Pd3AuCd4 (P4/mmm) was studied in r²SCAN, where its modulus of rigidity equals 22 GPa and its Young's modulus equals 61 GPa. Within GGA-PBE, Ga₂ReGe (P4₂nm) is found to have a density ρ of 8.84 g/cm3, an energy relative to the most stable decomposition products of -15 meV per atom, an E_coh of 4.29 eV per atom and a total density of states (TDOS) at EF of 0.01 per eV per atom.